First-principles data

When MoCl5 adsorbed on a full inhibitor layer of 2,2,6,6-tetramethyl-3,5-heptanedione (enol) (bound by Hthd + OH* → C11H19O2* + H2O; 1.8 per nm²), less one molecule per cell, on amorphous Al<sub>2</sub>O<sub>3</sub> surface with an OH density of 7.2 nm⁻² (1.11 nm² surface unit cell) is calculated with r2SCAN+rVV10 (remark: energies may be too low, as the slab itself rearranged; one patch of a glass that a learned potential made; the slab has a lower form), the shortest distance from the molecule's Cl to the surface's H is 2.23 Å, the shortest distance from the molecule's Mo to the surface's O is 2.04 Å, the height of the precursor's Mo above the undisturbed layer's top heavy atom is -2.0 Å and the net Bader charge of the adsorbed molecule is -0.24 e.